Computed values

## BaIPSr (R3m, no. 160)
evGW0 from r²SCAN results
minimum direct band gap (evGW0): 2.82 eV